Formula; Method; Length of the newly formed Rh–O bond in the first product [Å]; Mayer bond order (MBO) of the newly formed Rh–O bond in the first product; q_Rh (Hirshfeld, product 1) [e]; new H–C bond length in the second product [Å]; Mayer bond order (MBO) of the newly formed H–C bond in the second product
gas-phase protolysis Rh(CH2CHCH2)3 + CH3C(O)OH → Rh(CH2CHCH2)2(CH3C(O)O) + CH3CHCH2; ωB97X-D3(BJ); 2.19; 0.79; 0.44; 1.10; 0.96